DFT results

cubic IrMgO6Sr2 (Fm-3m), -1.2% biaxial strain in the (001) plane; PBE (remark: not the ground state); mass density: 6.545 g/cm³; mean nearest-neighbour (NN) spacing: 2.106 Å; shortest Ir–X distance (X in the first shell): 1.922 Å; longest center-to-vertex distance in the Ir coordination polyhedron: 1.944 Å; (001) out-of-plane strain: 0.860 %